When CdSnZn2Te4(100) (I-4) (16.3-Å-thick slab) is calculated with DFT-HSE06, the specific surface energy is 0.21 J/m².
When a neutral zirconium vacancy defect (Vac_Zr) (next to 2 C and 4 N) in Hf6Zr2CN7 (Pmmm) (32-atom supercell, referenced to the pure elements) is calculated with DFT-HSE06 (remark: doubtful: it includes the strain energy of another functional's geometry), the formation energy is 3.77 eV.
When VNiGe(001) (Pnma) (10.5-Å-thick slab) is calculated with OFR2 (remark: doubtful: it includes the strain energy of another functional's geometry), the specific surface energy is 2.16 J/m².
When a (100) surface slab of MoFePtNi (thickness ≈ 7 Å) is calculated with optB86b-vdW, the WF is 4.91 eV.
When the (110) surface of MgYPt2 (P4/mmm) (9.8 Å film) is calculated with DFT-PBEsol, the WF is 3.75 eV.
We ran DFT-r2SCAN on lead on the indium site (Pb_In) (site 2 of 3) in Pt3In2 (P6_3/mmc) (1 in every 16 substituted) and found that its substitutional energy is 1.12 eV.
We ran OFR2 on MgRhCu2 (P4/mmm) and found that its density of states within about 0.4 eV of the Fermi energy is 0.527 states/eV per atom.
We ran MS-PBEl on ordered Mg0.8Zn0.2Rh (P4/mmm) and found that its calculated VBM–CBM gap is 0.00 eV.
When CdMn2Br6 (C2/m) is calculated with rev-vdW-DF2, the average volume per atom is 27.5 Å3/atom.
When rubidium on the barium site (Rb_Ba) in Ba2ScRuO6 (Fm-3m) (1 in every 6 substituted) is calculated with optPBE-vdW (remark: not the ground state; doubtful: it includes the strain energy of another functional's geometry), the substitutional energy is 3.79 eV.
When CuSO4 (P-42c) is calculated with PBEsol+DMFT, the largest persistent d-electron local moment in the paramagnet is 0.956 Bohr magnetons and the largest instantaneous d-shell magnetic moment is 0.983 Bohr magnetons.
When a neutral In vacancy in Au3In (Pm-3m) (32-atom cell, Au-rich) is calculated with OFR2 (remark: doubtful: it includes the strain energy of another functional's geometry), the formation energy is 0.28 eV.
When Cs2MgCl4 (I4/mmm) is calculated with DFT-HSE06, the formation energy is -2.10 eV per atom.
When Sr2In3Bi2(110) (C2/m) (4.7-Å-thick slab) is calculated with DFT-PBEsol, the specific surface energy is 0.49 J/m².
When a neutral oxygen interstitial (O_i) in Sc2S (P4/nmm) (S-rich case, periodic cell with 24 atoms) is calculated with DFT-r2SCAN, the formation energy is -5.74 eV.
When Au6Ag5Ge (C2/m) is calculated with DFT-PBEsol, the lowest zone-centre optic mode frequency (negative when imaginary) is 34.81 cm⁻¹.
When a neutral Te vacancy (next to 1 Hg and 3 Zn) in HgZn3SeTe3 (Amm2) (32-atom cell, from the pure elements) is calculated with r2SCAN+D3(BJ)-ATM, the formation energy is 1.71 eV.
When the (010) surface of CsNa2H2F (Immm) (6.9 Å film) is calculated with DFT-r2SCAN, the IP is 4.31 eV.
When P substituting for O in YCu2O4 (C2/c) (1 in 16) is calculated with PBEsol+DMFT, the largest persistent d-electron local moment in the paramagnet is 0.826 Bohr magnetons and the largest instantaneous d-shell magnetic moment is 0.952 Bohr magnetons.
When a neutral magnesium antisite on the calcium site (Mg_Ca) (site 2 of 2) in Ca4Mg3H14 (P31m) (63-atom supercell, referenced to the pure elements) is calculated with rSCAN (remark: doubtful: it includes the strain energy of another functional's geometry), the formation energy is 1.77 eV.
We ran DFT-r2SCAN on Ti7Al (Fm-3m) and found that its density of states within about 0.4 eV of the Fermi energy is 1.378 states/eV per atom.
When a neutral zinc vacancy defect (Vac_Zn) in Sc3Zn2Ga (P-3m1) (36-atom supercell, referenced to the pure elements) is calculated with DFT-r2SCAN, the formation energy is 1.61 eV.
We ran DFT-HSE06 on the (010) surface of In2MnNiO6 (P21/c) (8.0 Å film) and found that its specific surface energy is 1.42 J/m².
When Au6Ag2In (C2/m) is calculated with DFT-r2SCAN, the shortest nearest-neighbor distance is 2.854 Å.